{"compound": "RePt2Ni", "space_group": "P4/mmm", "method": "DFT-PBEsol", "ρ [g/cm3]": 19.15, "avg. NN distance r_NN [Å]": 2.683, "a-axis lattice constant [Å]": 3.794, "c [Å]": 3.826, "⟨d_NN⟩ (Re site, 12-fold coordination) [Å]": 2.690}
{"compound": "ordered In0.5Ga0.5Sb", "space_group": "Cm", "system": "Cm-type order, 54% pairs of dissimilar atoms", "method": "DFT-PBEsol", "ρ [g/cm3]": 5.632, "avg. NN distance r_NN [Å]": 2.702, "a-axis lattice constant [Å]": 14.68, "b lattice parameter [Å]": 8.902, "c [Å]": 10.65, "cell angle beta (conventional cell) [deg]": 133.5}